1. Pt3Fe5Mn2 (#10): r²SCAN (remark: doubtful: it includes the strain energy of another functional's geometry) formation enthalpy -0.07 eV per atom
2. Y2CoMnCSi2 (Cm): HSE06 (remark: doubtful: it includes the strain energy of another functional's geometry) formation enthalpy -0.41 eV per atom
3. PbSnSSe (Pmm2): r2SCAN+rVV10 formation enthalpy -0.59 eV per atom
4. NiLaO6I (#149): r²SCAN formation enthalpy -1.63 eV per atom
5. AlCoCu (#189): rMS-RPBEl (remark: doubtful: it includes the strain energy of another functional's geometry) formation enthalpy -0.15 eV per atom
6. FeCu7 (#139): optB88-vdW (remark: doubtful: it includes the strain energy of another functional's geometry) formation enthalpy 0.12 eV per atom
7. Al2Ga3PSb4 (#160): HSE06 (remark: doubtful: it includes the strain energy of another functional's geometry) formation enthalpy -0.26 eV per atom
8. BiAlRbH (#156): PBEsol formation enthalpy -0.26 eV per atom
9. SrBa4O5 (#87): r²SCAN formation enthalpy -2.79 eV per atom
10. Al6In2Sb5As3 (#156): rSCAN (remark: doubtful: it includes the strain energy of another functional's geometry) formation enthalpy -0.32 eV per atom
11. TiAgScSe4 (#74): vdW-DF-cx (remark: doubtful: it includes the strain energy of another functional's geometry) formation enthalpy -1.12 eV per atom
12. InCr6Si (#200): r2SCAN+rVV10 (remark: doubtful: it includes the strain energy of another functional's geometry) formation enthalpy 0.23 eV per atom
13. Sn2Rh3Ca (#191): MS1 formation enthalpy -0.60 eV per atom
14. Ag3Sc (#129): PBEsol formation enthalpy -0.07 eV per atom
15. PbTi5 (#65): RPA@r2SCAN formation enthalpy -0.08 eV per atom
16. LaBiO3 (P-3m1): rSCAN (remark: doubtful: it includes the strain energy of another functional's geometry) formation enthalpy -2.52 eV per atom
17. PuAsTe (P4/nmm): r2SCAN-L (remark: doubtful: it includes the strain energy of another functional's geometry) formation enthalpy -1.09 eV per atom
18. Ni4PtSr (#187): PBEsol formation enthalpy -0.11 eV per atom
19. Cs2Na2HfS4 (C222): r²SCAN formation enthalpy -1.58 eV per atom
20. CuSn2O3 (#11): rev-vdW-DF2 formation enthalpy -1.13 eV per atom
21. Pd2Ba3P4 (#12): PET-OMat-S (machine-learned potential) formation enthalpy -0.92 eV per atom
22. MgHg3CdTe5 (#160): LDA formation enthalpy -0.30 eV per atom
23. AgNi2Sb (#123): PBEsol formation enthalpy 0.03 eV per atom
24. Pt9MnHf2 (#123), FM state: PBEsol formation enthalpy -0.84 eV per atom